Simulation summary

hydroxylated (-111) surface of monoclinic HfO2 with 2.3 terminal and 2.3 bridging OH groups per nm², surface Hf atom (bonded to 6 O, and to F of the adsorbate; 1.6 Å below the adsorbate-free surface's top heavy atom) beside intact adsorbed SiMe3F, coverage 0.76 × 10¹⁴ cm⁻²; r2SCAN ΔSCF on r2SCAN+rVV10 geometries (remark: its lab check passed, but had no case like this; its calibration, in a metal, may not carry over; at best metastable, as a reacted form is lower; less sure for a transition metal in a compound); binding energy Eb of the hafnium 4f7/2 level with respect to the vacuum level of the surface without adsorbates (calibrated to one measured line) 21.69 eV